Calculated properties

compound & symmetry & system & theory & result \\
\hline
Al2CO (aluminum monoxycarbide) & P-4m2 & neutral point defect V(C), simulation box of 32 atoms & HSE06 & calculated widest DOS gap near the Fermi level EF 0.682 eV; calculated energy of the lowest unoccupied state relative to the highest occupied state 0.386 eV \\
Sc3MoO6 & R-3 & Hf substituting for Sc, 1 in 12 & r2SCAN & calculated widest DOS gap near the Fermi level EF 0.733 eV \\